Computed values

According to r2SCAN meta-GGA, CaLaPTe (R3m, #160) has an elastic stiffness c13 of 34.62 GPa, an elastic stiffness c33 of 85.92 GPa, an elastic stiffness c44 of 38.53 GPa, a Poisson's ratio from the Hill-averaged bulk and shear moduli of 0.241, a polycrystalline P-wave velocity of 4.599 km s⁻¹ and an isotropic aggregate VS of 2.687 km s⁻¹.